Compound; Symmetry; Functional; Remark; Formation energy [eV/atom]
ZrMoTe4; Pmmn; vdW-DF2; doubtful: it includes the strain energy of another functional's geometry; -0.26
RuFePd2Sr2Ge4; C222; hybrid DFT (HSE06); doubtful: the cell isn't fully relaxed; -0.61
TaTi3; I4/mmm; RPA@r²SCAN; -; 0.09
RuTa2Ti; Immm; SOGGA; -; -0.32